r²SCAN run on Al4IrYSi2 in P4/mmm, #123 finished: modulus of rigidity = 46.0 GPa, elastic modulus = 121 GPa, ν = 0.32, crystal density = 5.23 g cm⁻³, bulk modulus under hydrostatic loading = 112 GPa, elastic anisotropy index Aᵁ = 0.48
r²SCAN run on CoFe2Ti3 in P-3m1, #164 finished: Fermi-level DOS projected onto Ti 3d orbitals (per eV per Ti atom) = 0.30, Fermi-level DOS projected onto Fe 3d orbitals (per eV per Fe atom) = 0.34, Fermi-level DOS projected onto Co 3d orbitals (per eV per Co atom) = 0.19
HSE run on Sc2Tl3SbS6 in C2/m, #12 finished: calculated E_gap = 1.17 eV
r²SCAN run on In3Pd2Ca3Ge in P-62m, #189 finished: average Bader volume of Ca = 14.2 Å3, average Bader volume of Pd = 29.8 Å3, average Bader volume of In = 26.5 Å3, average Bader volume of Ge = 26.0 Å3
r2SCAN+rVV10 run on CuBiLa2Se5 in Cmc2_1, #36 finished: modulus of rigidity = 31.9 GPa, elastic modulus = 83.2 GPa, ν = 0.30, crystal density = 6.93 g cm⁻³, bulk modulus under hydrostatic loading = 70.2 GPa, elastic anisotropy index Aᵁ = 0.57
r²SCAN run on ordered Cd0.2Zn0.8Se in P3m1, #156 finished: average volume per atom = 23.9 Å3/atom
r2SCAN+rVV10 run on C13H12N4O2 in P2_1/m, #11 finished: average volume per atom = 9.4 Å3/atom
r2SCAN+U run on CrYSeO6 in P-31c, #163 finished: magnetization M = 0.00 Bohr magnetons per atom
r²SCAN run on GaPdCa4 in C2/c, #15 finished: formation enthalpy = -0.43 eV atom⁻¹
r²SCAN run on Sc4CoAu in C2/c finished: bulk modulus B0 = 78 GPa
r²SCAN run on Bi2SrO6 in P6_3/mcm, #193 finished: average partial charge on strontium by Bader partitioning = 1.72 e, average partial charge on bismuth by Bader partitioning = 2.59 e, average partial charge on oxygen by Bader partitioning = -1.15 e
r2SCAN+U run on Cr2MnZnF8 in C2/m, #12 finished: average partial charge on zinc by Bader partitioning = 1.53 e, average partial charge on manganese by Bader partitioning = 1.66 e, average partial charge on chromium by Bader partitioning = 1.61 e, average partial charge on fluorine by Bader partitioning = -0.80 e